1. VSi2 (space group P6222), N trapped at a vacancy of Si: r²SCAN+rVV10 on rescaled r²SCAN geometries (remark: not checked against measurements) log₁₀ cv for 50% N trapping at 100 °C (cv in vacancies per host atom) -20.7, log₁₀ cv for 50% N trapping at 400 °C (cv in vacancies per host atom) -11.8, log₁₀ cv for 50% N trapping at 800 °C (cv in vacancies per host atom) -7.7